{"formula": "In_ad on free-standing ML GaS", "xc": "rev-vdW-DF2", "remark": "not checked against measurements", "binding energy of the free neutral atom to the sheet (positive if bound) [eV]": 0.97}
{"formula": "Fe interstitial impurity inside a free-standing octahedral (1T) PtSe2 monolayer", "xc": "rev-vdW-DF2", "remark": "not checked against measurements", "binding energy of the free neutral atom to the sheet (positive if bound) [eV]": 3.01}
{"formula": "interstitial N inside the layer of free-standing monolayer InSe", "xc": "r²SCAN+rVV10", "remark": "not checked against measurements", "binding energy of the free neutral atom to the sheet (positive if bound) [eV]": 2.28}
{"formula": "aluminum interstitial embedded in the layer of an unsupported 2H-MoSe2 monolayer", "xc": "r²SCAN+rVV10", "remark": "the same atoms are lower as another defect; not checked against measurements", "binding energy of the free neutral atom to the sheet (positive if bound) [eV]": -0.02}
{"formula": "nickel adatom defect on an unsupported 2H-WSe2 monolayer with 4% in-plane biaxial tensile strain", "xc": "HSE06 hybrid DFT", "remark": "the same atoms are lower as another defect; not checked against measurements", "binding energy of the free neutral atom to the sheet (positive if bound) [eV]": 1.54}
{"formula": "Au_ad on free-standing ML TiS3", "xc": "r²SCAN+rVV10", "remark": "depends on the cell's size; a carrier spreads over the cell; not checked against measurements", "binding energy of the free neutral atom to the sheet (positive if bound) [eV]": 1.78}
{"formula": "adatom of Ni on free-standing puckered monolayer SnS", "xc": "rev-vdW-DF2", "remark": "the same atoms are lower as another defect; not checked against measurements", "binding energy of the free neutral atom to the sheet (positive if bound) [eV]": 3.75}
{"formula": "an adatom of Pd on free-standing monolayer 1T-PtS2", "xc": "HSE06 hybrid DFT", "remark": "not checked against measurements", "binding energy of the free neutral atom to the sheet (positive if bound) [eV]": 1.70}
{"formula": "free-standing 2H-MoTe2 monolayer with an adsorbed Fe atom", "xc": "rev-vdW-DF2", "remark": "the same atoms are lower as another defect; not checked against measurements", "binding energy of the free neutral atom to the sheet (positive if bound) [eV]": 1.86}